Simulation summary

1. Sr(ClO3)2 in Fdd2, no. 43, holes: HSE06 + spin-orbit coupling (remark: The holes are so heavy that they may hop rather than move in bands, which the calculation assumes) absolute Seebeck coefficient S(T = 600 K) at doping level N = 1e+18 cm⁻³ 830 μV K⁻¹, absolute Seebeck coefficient S(T = 600 K) at doping level N = 1e+19 cm⁻³ 632 μV K⁻¹, absolute Seebeck coefficient S(T = 600 K) at doping level N = 1e+20 cm⁻³ 433 μV K⁻¹, absolute Seebeck coefficient S(T = 600 K) at doping level N = 1e+21 cm⁻³ 234 μV K⁻¹
2. SrCu2O3 in Cmmm, no. 65, absolute temperature 600 K: r2SCAN heat-carrier mean free path (median) 7.8 nm, median group velocity v_g of the heat carriers 3.2 km s⁻¹, median τ of heat-carrying phonons 2.6 ps